At the r2SCAN, from the Fermi surface level, Ta2CN (P4/mmm) shows an average plasma frequency ωp of 9.39 eV.